| compound | space group | case | theory | remark | result |
|---|---|---|---|---|---|
| beta-Ga2O3 | C2/m | (Sn_Ga + C_O) complex, charge +1, at a 3-fold site of O and a 6-fold site of Ga, Cs symmetry | RPBE at r2SCAN's lattice | - | length of the defect's C-O bond 1.561 Å |
| bond scission in SiCl2I2* yielding SiClI2* + Cl* on Si-terminated TiSi(210) (axes chosen so that b < c < a) | - | - | r2SCAN+rVV10//rev-vdW-DF2 | the same calculation in rev-vdW-DF2 missed its lab check; it probably has a faster way to split; no saddle was found on the path | E_a,app along the proposed path (gas-phase reactant as reference) -1.66 eV |
| CaTiO3 perovskite (1 Y replacing Ti, 1 H interstitial, 8-f.u. cell) | - | lowest-energy configuration found, zero stress, space group P1, pseudocubic axes with a ≤ b ≤ c | PBEsol | not checked against measurements; includes local shifts around the defects | average polar displacement of Ti along a 0.008 Å; polar displacement parallel to b averaged over titanium sites 0.006 Å; site-averaged Ti polar displacement δ_c 0.119 Å |
| amorphous InGaZnO4 | - | Zn atom (bonded to 5 O; to 4 O without the defect; 4.00 Å from the defect) at interstitial H (charge -1; as H on metal; nearest metals Zn at 1.8 Å, In at 2.0 Å, Ga at 2.8 Å, Ga at 3.1 Å and In at 3.2 Å) | HSE06 on r2SCAN geometries | such values missed their lab check; a learned potential made the glass; usually not the lowest form at this charge | ⁶⁷Zn NQCC (C_Q) -22.8 MHz |
| 1 ML pseudomorphic Au/Ru(0001) | - | - | r2SCAN+rVV10 | the added element's arrangement is assumed | work function 5.12 eV |
| adsorbed IrF on Ir(211) with preadsorbed O at 11.0 atoms/nm² | - | cell cross-section 1.09 nm^2 | rev-vdW-DF2 | the layer rearranges into a higher form than its reference, and a lower one may exist; the search may have missed a lower arrangement of the layer | nearest-neighbor distance from adsorbate Ir to surface Ir 2.49 Å; adsorbate Ir–F bond length 1.87 Å |
| S substituting for Ru at the RuAl(110)/N-terminated TiN(111) coincidence interface | - | 1 solute per 1.64 nm², 13:21 surface unit cell match, twist angle 11.3°, TiN strain 1.7% and -1.2% | r2SCAN | this method missed its lab check; an idealized interface, with no sites tried inside the TiN; the host has moments that may be an artifact | change in Griffith work of interfacial separation per solute atom (Rice-Wang, negative if embrittling), solute on the RuAl fracture surface -1.22 eV; change in ideal work of separation per unit area on solute segregation, solute remaining on the RuAl surface -0.12 J/m2 |
| excess oxygen atom in a-Ti35Al15N50 | - | in one cell, at the highest saddle of the easiest endless path, with nearby atoms Ti 1.80, Ti 1.94, N 2.41 Å away, without zero-point energy | RPBE on rescaled r2SCAN geometries | not checked against measurements; for H in metallic glasses such barriers are mostly above the measured ones; a learned potential made the glass | E_a per atom for permeation from triplet O2(g) -1.27 eV |
| disordered RuO2 layer on Ru(0001), with 3.8 OH per nm² (a model of ruthenium's native oxide) | - | reaction MoCl5 → MoCl4* + Cl* at a full inhibitor layer of (dimethylamino)trimethylsilane (bound by SiMe3(NMe2) + H* → SiC3H9* + C2H7N; 2.5 per nm²), less one molecule per cell,, 1.57 nm² cell, gas at 10 Pa | transition-state theory on rev-vdW-DF2//r2SCAN+rVV10 | not checked against measurements; its electronic state is in doubt; one patch of a glass that a learned potential made; with estimated vibrations | Arrhenius E_a of the reaction from the adsorbed state at 400 °C 0.30 eV; log10 of the surface reaction rate constant relative to the adsorbed state, k in s⁻¹, T = 400 °C 10.9; log10 of the reverse rate constant in s⁻¹ at 400 °C 12.7; log10(forward TOF / s⁻¹) at 400 °C, without the back reaction 4.1 |
| an adlayer of Cp on Si-terminated Mo3Si(110) | - | 2.03 nm² cell | RPBE//rev-vdW-DF2 | not checked against measurements | E_f per adsorbate at 3.9 nm⁻² (average, referenced to CH4(g) and H2(g)) 7.27 eV; E_f per adsorbate at 4.4 nm⁻² (average, referenced to CH4(g) and H2(g)) 7.29 eV; E_f per adsorbate at 4.9 nm⁻² (average, referenced to CH4(g) and H2(g)) 7.57 eV; E_f per adsorbate at 5.9 nm⁻² (average, referenced to CH4(g) and H2(g)) 7.95 eV |
| rhombohedral AlF3 | - | Si_Al, μ_i = μ_i(pure element) for every species | rev-vdW-DF2 with HSE06 band edges | not checked against measurements | defect formation energy E^f for a mid-gap Fermi level 2.40 eV; thermodynamically stable charge state at E_F = E_VBM + E_g/2 1 e |
| monoclinic P21/c HfO2 with 3.12% cation-site Ba doping and 1.56% of O sites vacant for charge compensation | - | polar-phase (111) in-plane lattice, ε_∥ = 0%, this phase in its lowest-energy epitaxial orientation, single quasirandom Hf31BaO63 supercell | r2SCAN+rVV10 | the monoclinic phase is strongly distorted | mean Z* of Ba 2.89 e; mean Z* of Hf 5.17 e; mean Z* of O -2.59 e |